Simulation summary

LAK run on tetragonal AlNiPt2 (space group P4/mmm) finished: magnetic moment = 0.23 Bohr magnetons per atom
LDA run on trigonal La3SbBi2 (space group P-3m1) finished: density of states within about 0.2 eV of the Fermi energy = 0.156 states/eV per atom, Hill-averaged shear modulus G_H = 30.89 GPa, E_Hill = 78.67 GPa, elastic modulus C11 = 97.62 GPa, elastic modulus C12 = 29.80 GPa, elastic modulus C13 = 46.26 GPa
PET-OMAD-S (machine-learned potential) run on anti-CdI2-type Ti2O (remark: without LO-TO splitting) finished: ω_max(Γ) = 514 cm^-1
SevenNet-l3i5 (machine-learned potential) run on rhombohedral YInS2 (space group R-3m) finished: Hill-averaged shear modulus G_H = 13.14 GPa, E_Hill = 35.12 GPa, elastic modulus C11 = 63.46 GPa, elastic modulus C12 = 20.89 GPa, elastic modulus C13 = 23.26 GPa, elastic modulus C33 = 61.43 GPa
PBEsol run on fluorite-type AuIn2 finished: density of states within about 0.2 eV of the Fermi energy = 0.347 states/eV per atom, ⟨v_F⟩ = 11.40 10⁵ m/s, directionally averaged bare plasma frequency = 7.386 eV, orientationally averaged ρλ figure of merit = 11.18 10⁻¹⁶ Ω m²
HSE06+D3(BJ) run on monoclinic Sr2H4SeS3 (space group Cm) finished: V/N = 21.4 Å³ per atom
PBEsol run on SrAuNiZn (space group R3m) finished: formation energy per atom = -0.29 eV atom⁻¹
MACE-MPA-0 (machine-learned potential) run on WNi2Al (space group P4/mmm) finished: V/N = 12.6 Å³ per atom